Task: estimate the PBEsol ΔSCF on r2SCAN+rVV10 geometries result for a surface Zr atom (bonded to 6 O, and to Cl of the adsorbate; 1.2 Å below the adsorbate-free surface's top heavy atom) beside the adsorbed product of the step O-H* + TaCl5 → O-TaCl4* + HCl on hydroxylated monoclinic ZrO2(-111), with 4.5 bridging OH per nm² (coverage 0.75 per nm²) (remark: its lab check passed, but had no case like this; its calibration, in a metal, may not carry over; the product may have lower forms; less sure for a transition metal in a compound).
Answer: E_B(Zr 3d5/2) (adsorbate-free surface E_vac = 0, calibrated to one experimental line) 186.05 eV